Simulation summary

r2SCAN+rVV10 gives Si3C2S2 (P-4m2) a net magnetic moment of 0.00 μB per atom.
HSE06 predicts that Ge<sub>3</sub>SiO<sub>8</sub> (Cmmm) has a net magnetic moment of 0.00 μB per atom.
r2SCAN+rVV10 predicts that CsSbTeSe<sub>3</sub> (P-1) has a net magnetic moment of 0.00 μB per atom.
r²SCAN predicts that Ca<sub>3</sub>Lu<sub>2</sub>Si<sub>3</sub>O<sub>12</sub> (Ia-3d) has a net magnetic moment of 0.00 μB per atom.